{"compound": "gas-phase reaction Zr(NCO)(NMe2)3 → Zr(NMe2)3 + NCO", "method": "PBE0-D3(BJ)", "Zr-N distance to the leaving ligand in the reactant [Å]": 2.102, "total Wiberg-Mayer bond order to the leaving ligand": 0.68, "relaxed force constant of the bond that breaks [N/m]": 235, "Bader charge on the leaving ligand in the reactant [e]": -0.76, "electronic dissociation energy to unrelaxed fragments [kJ/mol]": 548}